Computed values

compound & space group & case & functional & remark & theoretical E$_g$ with the two halves rigidly pulled apart by 0.25 Å [eV] & theoretical E$_g$ with the two halves rigidly pulled apart by 0.45 Å [eV] & theoretical E$_g$ with the two halves rigidly pulled apart by 0.6 Å [eV] & theoretical E$_g$ with the two halves rigidly pulled apart by 0.65 Å [eV] & theoretical E$_g$ with the two halves rigidly pulled apart by 0.9 Å [eV] & theoretical E$_g$ with the two halves rigidly pulled apart by 1.4 Å [eV] \\
\hline
Si & Fd-3m & cleavage through a sheet of In on Si sites in the (111) plane, 1.95 In per nm² or 1 per 4 primitive cells of the plane, neutral cell, cut between atomic planes 2.36 Å apart & r2SCAN & on a k-mesh that may miss the band edges & 0.00 & 0.00 & 0.00 & 0.00 & 0.00 & 0.00 \\